DFT results

| crystal | case | method | result |
|---|---|---|---|
| [La(NH₂OH)(H₂O)₇]³⁺(aq) | dodecahedral, singlet, ligand bound by 1 O on N, protonated at amine N; ligand, in any protonation state: hydroxylamine | ωB97M-V/SMD//B3LYP-D4 with no outer waters | E_HOMO -10.580 eV; ε_LUMO (orbital may be diffuse) 0.210 eV; solvation energy ΔE_solv in implicit solvent -1787.2 kJ/mol; total dipole moment (COM origin) 8.93 D |
| [Ti(C₄H₃O₅)(OH)(H₂O)₂]⁰(aq) | distorted octahedral, singlet, ligand bound by 1 alcohol O and 2 carboxyl O; ligand, in any protonation state: L-malate | ωB97M-V/SMD//B3LYP-D4 with no outer waters | E_HOMO -10.053 eV; ε_LUMO (orbital may be diffuse) -0.007 eV; solvation energy ΔE_solv in implicit solvent -207.3 kJ/mol; magnitude of the dipole moment 16.94 D |
| aqueous [AsO2(C2H3O2)(OH)]⁻ | distorted tetrahedral, singlet, ligand bound by 1 carboxyl O; ligand, in any protonation state: acetate | ωB97M-V/SMD//B3LYP-D4 with no outer waters | E_HOMO -10.432 eV; ε_LUMO (orbital may be diffuse) 0.751 eV; solvation energy ΔE_solv in implicit solvent -311.0 kJ/mol; total dipole moment (COM origin) 9.55 D |
| [Fe(CH₃N₅)(OH)₂(H₂O)₃]⁺(aq) | distorted octahedral, sextet, ligand bound by 1 ring N, protonated at ring N; ligand, in any protonation state: 5-aminotetrazolate | ωB97M-V/SMD//B3LYP-D4 with no outer waters | E_HOMO -9.591 eV; ε_LUMO (orbital may be diffuse) -0.684 eV; solvation energy ΔE_solv in implicit solvent -322.0 kJ/mol; total dipole moment (COM origin) 8.02 D |
| [Cu(C₂H₃N₃)(OH)]⁰(aq) | linear, singlet, ligand bound by 1 ring N, protonated at ring N; ligand, in any protonation state: 1,2,4-triazole | ωB97M-V/SMD//B3LYP-D4 with no outer waters | E_HOMO -8.949 eV; ε_LUMO (orbital may be diffuse) 0.840 eV; solvation energy ΔE_solv in implicit solvent -107.2 kJ/mol; magnitude of the dipole moment 11.08 D |
| [Cr(H₂O)₆]³⁺(aq) | quartet state, octahedral geometry | ωB97M-V/SMD//B3LYP-D4 with no outer waters | E_HOMO -12.449 eV; ε_LUMO (orbital may be diffuse) -0.584 eV; solvation energy ΔE_solv in implicit solvent -1988.0 kJ/mol; total dipole moment (COM origin) 4.31 D |
| [AsCl₃]⁰(aq) | three-coordinate pyramidal, singlet | ωB97M-V/SMD//B3LYP-D4 with no outer waters | E_HOMO -10.482 eV; ε_LUMO (orbital may be diffuse) 0.091 eV; solvation energy ΔE_solv in implicit solvent -26.7 kJ/mol; magnitude of the dipole moment 3.59 D |
| aqueous species OsO₄(OH)₂²⁻ | dist. oct., spin mult. 1 | ωB97M-V/SMD//B3LYP-D4 with no outer waters | E_HOMO -9.494 eV; ε_LUMO (orbital may be diffuse) -1.115 eV; solvation energy ΔE_solv in implicit solvent -913.2 kJ/mol; total dipole moment (COM origin) 4.92 D |
| [Hf(C₂H₃O₂)₂(OH)₂(H₂O)₂]⁰(aq) | pentagonal bipyramidal, singlet, ligand bound by 3 carboxyl O; ligand, in any protonation state: acetate | ωB97M-V/SMD//B3LYP-D4 with no outer waters | E_HOMO -10.516 eV; ε_LUMO (orbital may be diffuse) 0.699 eV; solvation energy ΔE_solv in implicit solvent -125.1 kJ/mol; magnitude of the dipole moment 4.49 D |
| aqueous [Zn(C5H5N)(H2O)5]²⁺ | octahedral, singlet, ligand bound by 1 ring N; ligand, in any protonation state: pyridine | ωB97M-V/SMD//B3LYP-D4 with no outer waters | E_HOMO -10.030 eV; ε_LUMO (orbital may be diffuse) 0.318 eV; solvation energy ΔE_solv in implicit solvent -828.5 kJ/mol; total dipole moment (COM origin) 11.33 D |
| [Co(C₂H₃O₂)(H₂O)₅]⁺(aq) | octahedral, quartet, ligand bound by 1 carboxyl O; ligand, in any protonation state: acetate | ωB97M-V/SMD//B3LYP-D4 with no outer waters | E_HOMO -10.037 eV; ε_LUMO (orbital may be diffuse) 0.465 eV; solvation energy ΔE_solv in implicit solvent -367.7 kJ/mol; total dipole moment (COM origin) 15.59 D |
| aqueous species FeCl₃(OH)²⁻ | tetrahedral, quintet | ωB97M-V/SMD//B3LYP-D4 with no outer waters | E_HOMO -7.657 eV; ε_LUMO (orbital may be diffuse) 0.835 eV; solvation energy ΔE_solv in implicit solvent -750.0 kJ/mol; total dipole moment (COM origin) 1.11 D |
| [WO₂Cl(OH)(H₂O)₂]⁰(aq) | dist. oct., spin mult. 1 | ωB97M-V/SMD//B3LYP-D4 with no outer waters | E_HOMO -10.761 eV; ε_LUMO (orbital may be diffuse) 0.318 eV; solvation energy ΔE_solv in implicit solvent -159.2 kJ/mol; magnitude of the dipole moment 14.19 D |
| [Hg(C₅H₇O₂)(H₂O)]⁺(aq) | linear, singlet, ligand bound by 1 C; ligand, in any protonation state: acetylacetonate | ωB97M-V/SMD//B3LYP-D4 with no outer waters | E_HOMO -10.021 eV; ε_LUMO (orbital may be diffuse) -0.244 eV; solvation energy ΔE_solv in implicit solvent -351.3 kJ/mol; total dipole moment (COM origin) 12.68 D |
| [Cu(H₂P₂O₇)(H₂O)₅]⁰(aq) | octahedral, doublet, ligand bound by 1 phosphoryl O, protonated at phosphoryl O ×2; ligand, in any protonation state: pyrophosphate | ωB97M-V/SMD//B3LYP-D4 with no outer waters | E_HOMO -10.624 eV; ε_LUMO (orbital may be diffuse) -0.758 eV; solvation energy ΔE_solv in implicit solvent -298.2 kJ/mol; magnitude of the dipole moment 27.74 D |
| [Ga(C₂O₄)₂(H₂O)₂]− in water | octahedral, singlet, ligand bound by 4 carboxyl O; ligand, in any protonation state: oxalate | ωB97M-V/SMD//B3LYP-D4 with no outer waters | E_HOMO -10.065 eV; ε_LUMO (orbital may be diffuse) 0.603 eV; solvation energy ΔE_solv in implicit solvent -410.2 kJ/mol; total dipole moment (COM origin) 20.29 D |